Calculated properties

loss of H⁺ from [TiCl(H₂O)₅]²⁺ to form [TiCl(OH)(H₂O)₄]⁺ in aqueous solution
functional: PBE0-D3(BJ)/SMD//B3LYP-D4 with 12 explicit outer waters
remark: the same calculation in ωB97M-V/SMD missed its lab check; the method's mean absolute error on like measurements is 2.2 log units
pKa (25 °C): -0.6

Si(100)-(2×1):Br with one Br per dimer Si atom, one impact of a neutral 50 eV Ar atom, normal incidence, aim point 0.1 Å from the highest-lying Si, line–atom distances 0.77 Å (Br, 2.1 Å above top) and 0.10 Å (Si, at top), 0 K slab, at the peak of the force on the projectile
functional: r2SCAN+rVV10 on r2SCAN geometries
remark: not checked against measurements; one trajectory, not a mean
PE vs. resting slab + distant projectile: 25.64 eV

the gas-phase protolysis TaH2Cp2I + HI → TaHCp2I2 + H2
functional: r2SCAN-D4//ωB97X-D3(BJ)
remark: the same calculation in ωB97M-V missed its lab check on transition metals' reaction enthalpies
heat of reaction ΔH at 298 K: -67.2 kJ mol⁻¹

initially clean Mo(110) with 3.6 F atoms added per nm², recoil ejection of Mo from the surface, out-of-plane outward kick to Mo, recoil energy 8.331 eV, surface bonds 10 Mo-Mo and 1 Mo-F, 1.43 Å below the highest atom, 0.84 nm² cell, T 0 K, one MD run
functional: r2SCAN molecular dynamics
outward normal displacement of Mo at t = 137.81 fs: 3.51 angstrom
outward normal displacement of Mo at t = 177.04 fs: 4.00 angstrom
outward normal displacement of Mo at t = 229.35 fs: 4.53 angstrom

aqueous oxidation of Si(OH)F₂-CH₃ (low-k organosilicate cluster model) at its Si-C bond by HO₂⁻, 3 additional explicit water molecules, 1 M etchant, stepwise oxidation
functional: DLPNO-CCSD(T)/CBS//B3LYP-D4 plus ωB97M-V/SMD solvation
remark: this method missed its lab check
activation free energy at 25 °C (largest rise from the reactants or any earlier minimum): 97.3 kJ mol⁻¹
base-10 logarithm of the per-bond Eyring rate in s⁻¹ at 25 °C and an etchant concentration of 1 mol L⁻¹: -4.3

O migration toward the Al/Ru-terminated (110) face of RuAl from just beneath it, 10.5 O/nm² adlayer (8 per cell), initial state: weakest-bound atom at its most stable site up to 2.15 Å deep, final state: at its most stable surface site, others adsorbed throughout
functional: RPBE + harmonic transition-state theory on rescaled rev-vdW-DF2 geometries and vibrations
remark: not checked against measurements; the saddle leads to a state with another adatom moved
common logarithm of the first-order rate constant (s⁻¹) at 200 °C: 9.2
common logarithm of the first-order rate constant (s⁻¹) at 300 °C: 9.8
common logarithm of the first-order rate constant (s⁻¹) at 400 °C: 10.3

gas-phase conversion of TaHI₄ to TaH₂I₃ via protonolysis by H₂ with release of HI
functional: ωB97M-V//ωB97X-D3(BJ)
remark: this method missed its lab check on transition metals' reaction enthalpies
heat of reaction ΔH at 298 K: 113.1 kJ mol⁻¹
Gibbs free energy change for the reaction at 100 °C and 1 bar: 99.6 kJ mol⁻¹
Gibbs free energy change for the reaction at 200 °C and 1 bar: 95.7 kJ mol⁻¹
Gibbs free energy change for the reaction at 300 °C and 1 bar: 91.9 kJ mol⁻¹
Gibbs free energy change for the reaction at 400 °C and 1 bar: 88.1 kJ mol⁻¹

bare (111)-oriented palladium surface, surface Pd atom (bonded to 9 Pd, and to Si of the adsorbate; 0.1 Å above the adsorbate-free surface's top heavy atom; Pd-Pd 2.70 to 2.85 Å, Pd-adsorbate Si 2.25 Å) beside reacted SiH2Cl2 (split into Cl2Si (on Pd) and 2 × H (on Pd)), θ = 0.95 nm⁻²
functional: r2SCAN ΔSCF on r2SCAN+rVV10 geometries
remark: its lab check passed, but had no case like this; other products may be lower
binding energy of the Pd 3d5/2 photoemission line (zero at the Fermi level, calibrated using one measured line): 335.90 eV
XPS chemical shift of Pd 3d5/2 from the substrate component: 0.81 eV
Pd 3d5/2 CLS in the initial-state approximation, relative to the substrate peak: 0.23 eV
relaxation contribution to the Pd 3d5/2 chemical shift with respect to the substrate peak: 0.58 eV

reaction iPr-amd* → CH3CH(CH3)NC(CH3)NC(CH3)CH3* + H* on Al/Cu-terminated θ-CuAl2(101), iPr-amd: N,N'-diisopropylacetamidinate
functional: RPBE//rev-vdW-DF2
remark: the barrier may be too low, as DFT didn't follow the whole path
activation energy from the adsorbed reactant: 1.51 eV

the reaction Rh(hfac)(CO)2* → Rh(hfac)(CO)* + CO* on Rh(211) precovered with 11.2 B per nm², 1.78 nm² cell, hfac: hexafluoroacetylacetonate
functional: r2SCAN+rVV10//rev-vdW-DF2
remark: the same calculation in rev-vdW-DF2 missed its lab check on clean surfaces' barriers; the slab's lower magnetic state isn't used; it binds differently on the clean surface
E_TS(covered) − E_TS(clean), both relative to the gas phase: 0.84 eV

rutile TiO₂ with 1 Ti replaced by Y and 1 by P in a supercell of 16 formula units, energetically most favorable arrangement found, stress-free (P1), referred to the ideal rutile cell with a ≤ b
functional: r2SCAN+rVV10
remark: not checked against measurements; the rutile cell can't hold a distortion that may lower it; undoped rutile TiO2 comes out much too soft; includes local shifts around the defects
average a-axis polar displacement of titanium atoms: 0.007 angstrom
average b-axis polar displacement of titanium atoms: 0.027 angstrom
c component of the average Ti polar displacement: 0.045 angstrom

clean GaAs(110) slab, surface As atom (bonded to 3 Ga, and to B of the adsorbate; 0.3 Å below the adsorbate-free surface's top heavy atom) beside intact adsorbed BCl3, θ = 0.74 nm⁻²
functional: r2SCAN+rVV10
d_min(As–Ga): 2.45 angstrom
length of the longest arsenic–gallium bond: 2.47 angstrom
r(As_surf–B_ads): 2.13 angstrom